Crystal & Symmetry & Method & Remark & Net moment [μB/atom] \\
\hline
Eu1 H2 O2 & P$\bar{3}$m1 & r²SCAN+rVV10 & the magnetic order is undecided & 1.40 \\